1. monoclinic HfO2 (P21/c), S on O's site next to W on Hf's site, charge -1, spin 3/2, on the O site with 3 Hf at a mean 2.08 Å, about C1 symmetry, nucleus: W with 5 O at 2.02 to 2.20 Å and 1 S at 2.29 Å, part of the defect and with the most spin: hybrid DFT (HSE06) (remark: transition-metal guests' couplings missed their lab check; much of the isotropic part may be the PAW potential's error; the PAW potential made test molecules' isotropic parts too large; the orbital term is left out, and may be large; the isotropic part lacks core polarization; in a test radical the isotropic part was over 25% off the all-electron value) ¹⁸³W isotropic hyperfine coupling constant -137 MHz